Simulation summary

Formula  Case  Functional  Result
aqueous-phase SiF₃-CH₂SiH₃  reactant state, dash marks the bond to be attacked  B3LYP-D4/C-PCM  Si-C bond distance (bond to the leaving group) 1.812 angstrom
transition state of the gas-phase reaction Al(CH3CH(CH3)O)(CH3)2 + Si(OCH3)(OSiH3)3 → Al(CH3CH(CH3)O)(CH3O)(CH3) + Si(CH3)(OSiH3)3  singlet path; second reactant: a molecular model of a methoxy group; surface modeled: silica  ωB97X-D3(BJ)  length of the developing silicon–carbon bond 2.04 angstrom; Mayer bond index for the forming Si-C bond 0.82
the intermediate in the aqueous cleavage of the Si-C bond of Si(CH2SiH3)F2-CH2SiH3 (a cluster model of SiC or SiCO) by acid hydrolysis with H3O⁺  3 further explicit waters, etchant at 1 mol/L, direct path with no adduct; at this point: with the bond whole  B3LYP-D4/C-PCM  Si-C bond distance (bond to the leaving group) 1.914 angstrom
complex of Ga(CH₃)₂I with SiH₂ICH₃ formed when Ga(CH₃)₃ and SiH₂I₂ exchange ligands in the gas phase  spin singlet  ωB97X-D3(BJ)  Si–C separation for the bond created by the reaction 1.85 angstrom; Mayer bond order of the Si–C bond formed in the reaction 1.15
gas-phase ligand-exchange reaction SiH(CH₃)₃ + Al(CH₃)₃ → Si(CH₃)₄ + AlH(CH₃)₂  -  ωB97X-D3(BJ)  distance between the newly bonded Si and C atoms in the first product 1.88 angstrom; Mayer bond order (MBO) of the newly formed Si–C bond in the first product 1.12; q_Hirshfeld(Si) in product 1 0.39 e; d(Al–H) of the new bond in the second product 1.59 angstrom; BO_Mayer(Al–H) of the new bond in product 2 0.94; Hirshfeld (stockholder) charge on the second product's Al atom 0.55 e
the intermediate in the aqueous cleavage of the Si-C bond of Si(OH)3-CH2NH2 (a cluster model of a low-k film, as made or after a plasma) by water  3 further explicit waters, in pure water, associative path; at this point: adduct  B3LYP-D4/C-PCM  Si-C bond distance (bond to the leaving group) 1.921 angstrom
the intermediate in the aqueous cleavage of the Si-C bond of Si(OH)3-CH3 (a cluster model of a low-k organosilicate) by OH⁻ with N(CH3)4⁺  3 further explicit waters, etchant at 1 mol/L, its parts already together, associative path; at this point: adduct  B3LYP-D4/C-PCM  Si-C bond distance (bond to the leaving group) 1.888 angstrom
intermediate in the aqueous cleavage of the Si-C bond of Si(OSiH3)3-CH3 (a cluster model of a low-k organosilicate) by water (helped by NH3)  3 further explicit waters, etchant at 1 mol/L, associative path; at this point: adduct  B3LYP-D4/C-PCM  Si-C bond distance (bond to the leaving group) 1.878 angstrom